Simulation summary

Compound & Symmetry & System & Functional & Remark & Result \\
\hline
hexagonal Mo$_{3}$Ta$_{2}$N$_{5}$ & P$\bar{6}$m2 & - & PBEsol+DMFT & - & maximum dynamically screened moment of a d shell in the paramagnetic state 0.126 Bohr magnetons; largest instantaneous d-shell moment m$_{inst}$ 1.692 Bohr magnetons; mass enhancement m*/m 1.098 \\
MgV2S6 & C2/m & +1.5% biaxial strain in the (001) plane & PBEsol+DMFT & - & maximum dynamically screened moment of a d shell in the paramagnetic state 0.085 Bohr magnetons; largest instantaneous d-shell moment m$_{inst}$ 1.716 Bohr magnetons \\
Co2PtNi & I4/mmm & -3% biaxial strain in the (100) plane, other dimensions held & PBEsol+DMFT & - & maximum dynamically screened moment of a d shell in the paramagnetic state 0.940 Bohr magnetons; largest instantaneous d-shell moment m$_{inst}$ 1.673 Bohr magnetons; mass enhancement m*/m 2.231 \\
tetragonal SnRuBa$_{2}$O$_{6}$ & P4/mmm & - & PBEsol+DMFT & - & maximum dynamically screened moment of a d shell in the paramagnetic state 1.156 Bohr magnetons; largest instantaneous d-shell moment m$_{inst}$ 1.832 Bohr magnetons; mass enhancement m*/m 2.429 \\
AlNi3Pt4 & I4/mmm & - & PBEsol+DMFT & - & maximum dynamically screened moment of a d shell in the paramagnetic state 0.373 Bohr magnetons; largest instantaneous d-shell moment m$_{inst}$ 1.065 Bohr magnetons; mass enhancement m*/m 1.733 \\
trigonal Ni$_{2}$Cu$_{3}$Ru & P3m1 & - & PBEsol+DMFT & - & maximum dynamically screened moment of a d shell in the paramagnetic state 0.350 Bohr magnetons; largest instantaneous d-shell moment m$_{inst}$ 1.544 Bohr magnetons; mass enhancement m*/m 1.873 \\
3R-MoSSe & - & -1.5% biaxial strain in the (0001) plane & PBEsol+DMFT & - & maximum dynamically screened moment of a d shell in the paramagnetic state 0.029 Bohr magnetons; largest instantaneous d-shell moment m$_{inst}$ 1.735 Bohr magnetons \\
rhombohedral TiTeHBr & R3m & on the lattice of ZrTeHBr & PBEsol+DMFT & - & maximum dynamically screened moment of a d shell in the paramagnetic state 0.000 Bohr magnetons; largest instantaneous d-shell moment m$_{inst}$ 1.540 Bohr magnetons \\
rhombohedral PtV$_{4}$ & R$\bar{3}$m & - & PBEsol+DMFT & - & maximum dynamically screened moment of a d shell in the paramagnetic state 0.286 Bohr magnetons; largest instantaneous d-shell moment m$_{inst}$ 1.911 Bohr magnetons; mass enhancement m*/m 1.304 \\
CaCo2P2 & I4/mmm & - & PBEsol+DMFT & - & maximum dynamically screened moment of a d shell in the paramagnetic state 0.332 Bohr magnetons; largest instantaneous d-shell moment m$_{inst}$ 1.382 Bohr magnetons; mass enhancement m*/m 1.593 \\
Ca2Co2AgAuGe4 & C222 & - & PBEsol+DMFT & not the ground state & maximum dynamically screened moment of a d shell in the paramagnetic state 0.743 Bohr magnetons; largest instantaneous d-shell moment m$_{inst}$ 1.520 Bohr magnetons; mass enhancement m*/m 1.998 \\
cubic Fe$_{3}$V & Pm$\bar{3}$m & +0.5% uniaxial strain along [111] & PBEsol+DMFT & - & maximum dynamically screened moment of a d shell in the paramagnetic state 0.930 Bohr magnetons; largest instantaneous d-shell moment m$_{inst}$ 2.025 Bohr magnetons; mass enhancement m*/m 2.299 \\
TiTaMo2Ge2 & P4mm & - & PBEsol+DMFT & - & maximum dynamically screened moment of a d shell in the paramagnetic state 0.146 Bohr magnetons; largest instantaneous d-shell moment m$_{inst}$ 1.726 Bohr magnetons; mass enhancement m*/m 1.102 \\
monoclinic MnGe$_{2}$I$_{6}$ & C2/m & on the lattice of MgGe2I6 & PBEsol+DMFT & - & maximum dynamically screened moment of a d shell in the paramagnetic state 4.878 Bohr magnetons; largest instantaneous d-shell moment m$_{inst}$ 4.891 Bohr magnetons \\
cubic Pd$_{2}$P & Fm$\bar{3}$m & on the lattice of Cu2P & PBEsol+DMFT & - & maximum dynamically screened moment of a d shell in the paramagnetic state 0.018 Bohr magnetons; largest instantaneous d-shell moment m$_{inst}$ 0.803 Bohr magnetons; mass enhancement m*/m 1.031 \\
L12 Co$_{3}$Ti & Pm$\bar{3}$m & - & PBEsol+DMFT & - & maximum dynamically screened moment of a d shell in the paramagnetic state 0.368 Bohr magnetons; largest instantaneous d-shell moment m$_{inst}$ 1.616 Bohr magnetons; mass enhancement m*/m 1.684 \\